Br-substituted H/4H-SiC(0001) (one H atop each outermost Si, 12.2 H per nm² replaced), removal of one surface atom as CBr4(g), 0.98 nm² cell by r2SCAN+rVV10 (remark: not checked against measurements; a rebuilt layer, which a real surface needn't reach; an upper bound; on the hexagonally stacked one of this polytype's two terraces) -> removal energy (at the easiest site found, with any ligands taken from the surface) 5.33 eV
bare 2×2-reconstructed Si(111) containing adatoms and rest atoms, following chlorine adsorption to 3.9 × 10¹⁴ cm⁻², removal of one surface atom as SiCl(g), 1.53 nm² cell by RPBE//r2SCAN+rVV10 (remark: not checked against measurements; an upper bound) -> removal energy (at the easiest site found, with any ligands taken from the surface) 3.92 eV
GaN(10-10) carrying 4.1 × 10¹⁴ HF cm⁻² on a termination of one OH per top Ga and one H per top N, removal of one surface atom as NH3(g), 0.99 nm² cell by HSE06//r2SCAN+rVV10 (remark: not checked against measurements; a rebuilt layer, which a real surface needn't reach; an upper bound) -> removal energy (at the easiest site found, with any ligands taken from the surface) 0.51 eV
bare Au(100) following fluorine adsorption, 3.0 × 10¹⁴ cm⁻² F added, removal of one surface atom as Au(g), 1.34 nm² cell by rev-vdW-DF2//r2SCAN+rVV10 (remark: not checked against measurements; an upper bound) -> removal energy (at the easiest site found, with any ligands taken from the surface) 3.82 eV